Calculated properties

crystal	space group	system	functional	remark	result
Mg₃CdSe₄	P4̄3m, #215	-	r²SCAN	-	volume 26.9 Å³/atom
YPdZnGe₂	I4̄m2, #119	Li dopant on a Pd site (Li_Pd), 1/5 substitution	BEEF-vdW	doubtful: it includes the strain energy of another functional's geometry	substitution energy 0.47 eV